Calculated properties

formula  space group  system  theory  remark  result
La7 Ni3  P6₃mc, no. 186  at the r2SCAN equilibrium geometry  PBEsol + Boltzmann transport with a constant relaxation time  the same calculation in r2SCAN missed its lab check on Hall coefficients for a constant mean free path  ordinary weak-field Hall coefficient at 295 K (negative if electron-like) (field along a) 1.94 ×10⁻¹⁰ m³/C; ordinary weak-field Hall coefficient at 295 K (negative if electron-like) (field along c) -8.75 ×10⁻¹⁰ m³/C; ordinary weak-field Hall coefficient at 295 K (negative if electron-like) (averaged over directions) -1.62 ×10⁻¹⁰ m³/C
MoNi4  I4/m  r2SCAN structure  PBEsol + Boltzmann transport with a constant mean free path  the same calculation in r2SCAN missed its lab check  ordinary weak-field Hall coefficient at 295 K (negative if electron-like) (field along a) 0.494 ×10⁻¹⁰ m³/C; ordinary weak-field Hall coefficient at 295 K (negative if electron-like) (field along c) 1.57 ×10⁻¹⁰ m³/C; ordinary weak-field Hall coefficient at 295 K (negative if electron-like) (averaged over directions) 0.853 ×10⁻¹⁰ m³/C
Hf1 Ni2 Si2  I4/mmm, no. 139  at the r2SCAN equilibrium geometry  LAK + Boltzmann transport with a constant relaxation time  the same calculation in r2SCAN missed its lab check on Hall coefficients for a constant mean free path  ordinary weak-field Hall coefficient at 295 K (negative if electron-like) (field along a) 1.13 ×10⁻¹⁰ m³/C; ordinary weak-field Hall coefficient at 295 K (negative if electron-like) (field along c) 0.295 ×10⁻¹⁰ m³/C; ordinary weak-field Hall coefficient at 295 K (negative if electron-like) (averaged over directions) 0.850 ×10⁻¹⁰ m³/C
Mg2 Tl1  P6̄2m, no. 189  at the r2SCAN equilibrium geometry  HSE06 + Boltzmann transport with a constant relaxation time  the same calculation in r2SCAN missed its lab check on Hall coefficients for a constant mean free path; a component's sign depends on the scattering that is assumed  ordinary weak-field Hall coefficient at 295 K (negative if electron-like) (field along a) 1.03 ×10⁻¹⁰ m³/C; ordinary weak-field Hall coefficient at 295 K (negative if electron-like) (field along c) 1.28 ×10⁻¹⁰ m³/C; ordinary weak-field Hall coefficient at 295 K (negative if electron-like) (averaged over directions) 1.11 ×10⁻¹⁰ m³/C
Ba2 Bi4 Cd3  Cmce, no. 64  after r2SCAN structural relaxation, unit cell with a < c < b  r2SCAN+SOC + Boltzmann transport with a constant relaxation time  the same calculation in r2SCAN missed its lab check on Hall coefficients for a constant mean free path; without dispersion, so weakly bound layers or chains may lie too far apart; the mean Hall coefficient's sign depends on the scattering that is assumed; may not be converged; so anisotropic that a polycrystal's value can lie far from the mean  ordinary weak-field Hall coefficient at 295 K (negative if electron-like) (field along a) 21.9 ×10⁻¹⁰ m³/C; ordinary weak-field Hall coefficient at 295 K (negative if electron-like) (field along b) 3.40 ×10⁻¹⁰ m³/C; ordinary weak-field Hall coefficient at 295 K (negative if electron-like) (field along c) -5.52 ×10⁻¹⁰ m³/C; ordinary weak-field Hall coefficient at 295 K (negative if electron-like) (averaged over directions) 6.60 ×10⁻¹⁰ m³/C
HfNiGa  P-62m  r2SCAN structure  PBEsol + Boltzmann transport with a constant mean free path  the same calculation in r2SCAN missed its lab check; may not be converged; so anisotropic that a polycrystal's value can lie far from the mean; numerically unsure, as it hardly conducts in one direction  ordinary weak-field Hall coefficient at 295 K (negative if electron-like) (field along a) 0.568 ×10⁻¹⁰ m³/C; ordinary weak-field Hall coefficient at 295 K (negative if electron-like) (field along c) 47.1 ×10⁻¹⁰ m³/C; ordinary weak-field Hall coefficient at 295 K (negative if electron-like) (averaged over directions) 16.1 ×10⁻¹⁰ m³/C
Pd4 Y3  R3̄, no. 148  at the r2SCAN equilibrium geometry  PBEsol + Boltzmann transport with a constant mean free path  the same calculation in r2SCAN missed its lab check; the mean Hall coefficient's sign depends on the scattering that is assumed  ordinary weak-field Hall coefficient at 295 K (negative if electron-like) (field along a) -0.011 ×10⁻¹⁰ m³/C; ordinary weak-field Hall coefficient at 295 K (negative if electron-like) (field along c) 2.31 ×10⁻¹⁰ m³/C; ordinary weak-field Hall coefficient at 295 K (negative if electron-like) (averaged over directions) 0.761 ×10⁻¹⁰ m³/C
C40 NbSi2  P6222  r2SCAN structure  PBEsol + Boltzmann transport with a constant relaxation time  the same calculation in r2SCAN missed its lab check on Hall coefficients for a constant mean free path; the mean Hall coefficient's sign depends on the scattering that is assumed  ordinary weak-field Hall coefficient at 295 K (negative if electron-like) (field along a) -2.01 ×10⁻¹⁰ m³/C; ordinary weak-field Hall coefficient at 295 K (negative if electron-like) (field along c) 2.71 ×10⁻¹⁰ m³/C; ordinary weak-field Hall coefficient at 295 K (negative if electron-like) (averaged over directions) -0.438 ×10⁻¹⁰ m³/C
Ge1 Li2 Zn1  P6₃/mmc, no. 194  at the r2SCAN equilibrium geometry  PBEsol + Boltzmann transport with a constant relaxation time  the same calculation in r2SCAN missed its lab check on Hall coefficients for a constant mean free path; so anisotropic that a polycrystal's value can lie far from the mean  ordinary weak-field Hall coefficient at 295 K (negative if electron-like) (field along a) -22.6 ×10⁻¹⁰ m³/C; ordinary weak-field Hall coefficient at 295 K (negative if electron-like) (field along c) 23.2 ×10⁻¹⁰ m³/C; ordinary weak-field Hall coefficient at 295 K (negative if electron-like) (averaged over directions) -7.32 ×10⁻¹⁰ m³/C
Te1 Zr3  I4̄, no. 82  at the r2SCAN equilibrium geometry  PBEsol + Boltzmann transport with a constant mean free path  the same calculation in r2SCAN missed its lab check  ordinary weak-field Hall coefficient at 295 K (negative if electron-like) (field along a) -6.33 ×10⁻¹⁰ m³/C; ordinary weak-field Hall coefficient at 295 K (negative if electron-like) (field along c) 4.71 ×10⁻¹⁰ m³/C; ordinary weak-field Hall coefficient at 295 K (negative if electron-like) (averaged over directions) -2.65 ×10⁻¹⁰ m³/C
Pt3 Zr5  P6₃/mcm, no. 193  at the r2SCAN equilibrium geometry  HSE06 + Boltzmann transport with a constant relaxation time  the same calculation in r2SCAN missed its lab check on Hall coefficients for a constant mean free path; may not be converged; so anisotropic that a polycrystal's value can lie far from the mean  ordinary weak-field Hall coefficient at 295 K (negative if electron-like) (field along a) 0.461 ×10⁻¹⁰ m³/C; ordinary weak-field Hall coefficient at 295 K (negative if electron-like) (field along c) -14.8 ×10⁻¹⁰ m³/C; ordinary weak-field Hall coefficient at 295 K (negative if electron-like) (averaged over directions) -4.62 ×10⁻¹⁰ m³/C
LiAg2Ge  Fm-3m  r2SCAN structure  LAK + Boltzmann transport with a constant mean free path  the same calculation in r2SCAN missed its lab check  ordinary weak-field Hall coefficient at 295 K (negative if electron-like) 2.07 ×10⁻¹⁰ m³/C
BaRu3Sn6  Cmcm  r2SCAN structure, axes c < a < b  r2SCAN + Boltzmann transport with a constant mean free path  this method missed its lab check; so anisotropic that a polycrystal's value can lie far from the mean  ordinary weak-field Hall coefficient at 295 K (negative if electron-like) (field along a) -4.36 ×10⁻¹⁰ m³/C; ordinary weak-field Hall coefficient at 295 K (negative if electron-like) (field along b) 6.43 ×10⁻¹⁰ m³/C; ordinary weak-field Hall coefficient at 295 K (negative if electron-like) (field along c) 18.6 ×10⁻¹⁰ m³/C; ordinary weak-field Hall coefficient at 295 K (negative if electron-like) (averaged over directions) 6.91 ×10⁻¹⁰ m³/C
PtGa  P213  r2SCAN structure  r2SCAN + Boltzmann transport with a constant mean free path  this method missed its lab check  ordinary weak-field Hall coefficient at 295 K (negative if electron-like) 12.5 ×10⁻¹⁰ m³/C
Hf3Ge2  P4/mbm  r2SCAN structure  LAK + Boltzmann transport with a constant relaxation time  the same calculation in r2SCAN missed its lab check on Hall coefficients for a constant mean free path; a component's sign depends on the scattering that is assumed  ordinary weak-field Hall coefficient at 295 K (negative if electron-like) (field along a) -0.246 ×10⁻¹⁰ m³/C; ordinary weak-field Hall coefficient at 295 K (negative if electron-like) (field along c) 4.74 ×10⁻¹⁰ m³/C; ordinary weak-field Hall coefficient at 295 K (negative if electron-like) (averaged over directions) 1.42 ×10⁻¹⁰ m³/C
alpha-La₃Al₁₁  -  crystal structure from r²SCAN, cell edges a, b, c in order of increasing length  LAK + Boltzmann transport with a constant mean free path  the same calculation in r2SCAN missed its lab check; the mean Hall coefficient's sign depends on the scattering that is assumed  ordinary weak-field Hall coefficient at 295 K (negative if electron-like) (field along a) -1.84 ×10⁻¹⁰ m³/C; ordinary weak-field Hall coefficient at 295 K (negative if electron-like) (field along b) -0.483 ×10⁻¹⁰ m³/C; ordinary weak-field Hall coefficient at 295 K (negative if electron-like) (field along c) 1.23 ×10⁻¹⁰ m³/C; ordinary weak-field Hall coefficient at 295 K (negative if electron-like) (averaged over directions) -0.362 ×10⁻¹⁰ m³/C